DFT results

At the r2SCAN level, the Ni₂Fe₃Sn(PO₄)₆(0001) surface (R3, #146) (terminated by Fe (out of FeO₃) over 3 O (out of FeO₃) and 3 O) shows a work function Φ of 7.99 eV. According to r2SCAN, the (001) surface of CaFe2P2 (I4/mmm) (ending in Ca over P) has a work function Φ of 2.93 eV.